Calculated properties

At the DFT (r2SCAN) level, S replacing Si at the (103)[010] STGB in C11b MoSi2 (solute coverage of one atom per 0.99 nm²) (remark: not checked against measurements) shows a surface binding energy of the solute with respect to a substitutional site in bulk MoSi2, most stable site on either fracture surface, negative for binding of -2.89 eV.